[DFT (PBEsol)] single Mn atom adsorbed on the W(110) surface at a biaxial tensile strain of 3% (remark: the same calculation in r2SCAN+rVV10 missed its lab check on metal adatoms; functionals disagree on its spin): E_ads (vs. isolated atom, negative = bound) = -4.013 eV
[rev-vdW-DF2] individual Sn atom on an uncovered MgO(100) substrate (remark: the same calculation in r2SCAN+rVV10 missed its lab check on metal adatoms): E_ads (vs. isolated atom, negative = bound) = -1.298 eV
[r2SCAN+rVV10] a single Ag adatom on Ru(0001) under 1.5% of biaxial tension (remark: this method missed its lab check on metal adatoms): E_ads (vs. isolated atom, negative = bound) = -3.030 eV
[DFT (PBEsol)] individual Mn atom on the (0001) surface of Os (remark: the same calculation in r2SCAN+rVV10 missed its lab check on metal adatoms): E_ads (vs. isolated atom, negative = bound) = -4.232 eV
[r2SCAN+rVV10] individual B atom on the (110) surface of Rh (remark: not checked against measurements; the slab's magnetism may be an artefact): E_ads (vs. isolated atom, negative = bound) = -7.080 eV
[r2SCAN+rVV10] single Mn atom adsorbed on the Pt(111) surface at a biaxial tensile strain of 3% (remark: this method missed its lab check on metal adatoms; the slab's magnetism may be an artefact): E_ads (vs. isolated atom, negative = bound) = -4.364 eV
[r2SCAN+rVV10] single Mn atom adsorbed on the Ti(0001) surface at a biaxial tensile strain of 3% (remark: this method missed its lab check on metal adatoms; functionals disagree on its spin): E_ads (vs. isolated atom, negative = bound) = -2.888 eV
[r2SCAN+rVV10] single tungsten adatom on Cu(100) whose surface layer is a quarter Ag (remark: this method missed its lab check on metal adatoms; the adatom is metastable, as it's lower once it enters or rearranges the surface; the added element's arrangement is assumed): E_ads (vs. isolated atom, negative = bound) = -3.278 eV
[DFT (PBEsol)] a single Al adatom on monolayer h-BN (remark: the same calculation in r2SCAN+rVV10 missed its lab check on metal adatoms): E_ads (vs. isolated atom, negative = bound) = -0.358 eV
[r2SCAN+rVV10] a single Mn adatom on graphene under 1.5% of biaxial tension (remark: this method missed its lab check on metal adatoms): E_ads (vs. isolated atom, negative = bound) = -0.529 eV
[RPBE] a single S adatom on bare tetragonal W2N(001), of the β-Mo2N type (remark: not checked against measurements; the surface is metastable, as it has a lower form): E_ads (vs. isolated atom, negative = bound) = -5.407 eV
[RPBE] a single V adatom on bare TaC(100) (remark: the same calculation in r2SCAN+rVV10 missed its lab check on metal adatoms): E_ads (vs. isolated atom, negative = bound) = -2.765 eV